At the r2SCAN with HSE06 band edges level, Dy on Zn's site in RbZn4(BO3)3 in P2/c (site 4g at 0.21 0.33 0.56, in the growth that favours it most) shows a formation energy with Fermi level at valence band top (charge +1) of -1.43 eV.
According to r2SCAN, the (103) surface of Ca3PdAg2 in P4/mmm (ending in Ca3PdAg2 over Ca3PdAg2) has an outer atoms move out from slab middle (Ca) of 0.09 Å and an outer atoms move out from slab middle (Pd) of -0.58 Å.
At the r2SCAN+rVV10 with HSE06 band edges level, the point defect Se_i in KCu2NbSe4 in Ama2 shows a unpaired electrons (charge 0) of 0.00, a unpaired electrons (charge -1) of 1 and a unpaired electrons (charge -2) of 0.00.
According to r2SCAN+U, quadruple perovskite YCu3Fe4O12 in Im-3 has a nearest neighbours (Cu–O) of 1.86 Å, a nearest neighbours (Fe–O) of 1.99 Å and a nearest neighbours (Y–O) of 2.58 Å.
According to r2SCAN+rVV10, TaBS in P-3m1 has a calculated band gap with spin-orbit coupling of 0.00 eV.
At the r2SCAN with HSE06 band edges level, Ce on Hf's site in HfO2 in Pca21 (remark: further charges may be stable) shows a transition level above valence band (0/-1) of 3.68 eV and a transition level below conduction band (0/-1) of 2.40 eV.
At the HSE06 level, the (010) surface plane of Ag3FeF8 in P1 (F-terminated, with F and 2 Ag beneath, from the bulk band edges) shows an ionization potential of 7.18 eV.
According to DD-RSH-CAM, the point defect Nb_Ti in BaTi2O5 (barium dititanate) in Pnma (site 4c at 0.27 0.25 0.9) has a transition level above valence band (+1/0) of 4.68 eV, a transition level below conduction band (+1/0) of 1.34 eV, a transition level above valence band (0/-1) of 5.71 eV and a transition level below conduction band (0/-1) of 0.31 eV.